First-principles data

When D022 Al3Hf(112) roughened by a half-monolayer strip of its own atoms between two straight steps (steps about 11.1 Å apart, 116 Å² surface cell) is calculated with PBEsol + Boltzmann transport (remark: the same calculation in r2SCAN missed its lab check on pure metals), the 1 − p, with p the Fuchs specularity parameter (0 for specular reflection) is 0.665, the thickness-normalized surface resistivity contribution, Δρ·t per surface, thick film, current-direction average is 17.59 μΩ cm nm, the Δρ∥·t per surface in the large-thickness limit (current parallel to the steps, along [11-1]) is 18.12 μΩ cm nm and the single-surface contribution to Δρ·d in a thick film with [1-10] current transverse to the steps is 17.02 μΩ cm nm. When the gas-phase dissociative ionization e⁻ + c-C3H6 → C3H5 (SMILES [CH]1CC1) + H⁺ + 2 e⁻ (parent molecule: cyclopropane) is calculated with ωB97M-V//ωB97X-D3(BJ), the 0 K thermochemical threshold energy is 18.06 eV.